Calculated properties

Crystal	Space group	System	Theory	Remark	Result
monoclinic hafnium oxide	P2₁/c	Fᵢ–Hᵢ pair, net spin moment: 0 μB for charge 0, 1 μB for charge -1	DFT-HSE06	one charge is never the lowest (negative U); from an extrapolated curve; such values missed their lab check	Franck–Condon relaxation energy in charge state -1 after a vertical transition from charge state 0 0.87 eV; S (q = -1, from the q = 0 geometry) 25
β-silicon nitride	P6₃/m	v_Si, net spin moment: 0 μB for charge -2, 1 μB for charge -3	DFT-r2SCAN	a lower electronic state was found; such values missed their lab check	Franck–Condon relaxation energy in charge state -2 after a vertical transition from charge state -3 1.46 eV; Franck–Condon relaxation energy in charge state -3 after a vertical transition from charge state -2 3.13 eV